crystal  case  functional  remark  quadrupole coupling C_Q of ¹⁷O [MHz]
low-density a-InGaZnO₄ (ρ = 5.53 g/cm³)  O atom (bonded to 1 In and 2 Ga; 2.64 Å from the defect) at an O vacancy holding one H (charge +1; as H on metal; the missing O was bonded to 2 In and 1 Ga; nearest metals Ga at 2.0 Å, In at 2.1 Å, In at 2.7 Å, Ga at 3.0 Å and Zn at 3.3 Å)  LAK on r²SCAN geometries  such values missed their lab check; a learned potential made the glass  4.67
non-crystalline In–Ga–Zn oxide with [In]:[Ga]:[Zn] = 1:1:2  O atom (bonded to 1 Ga and 2 Zn at 1.84 to 1.92 Å), defect-free, melt-quenched sample 5  r²SCAN with semicore states  such values missed their lab check; a learned potential made the glass  5.44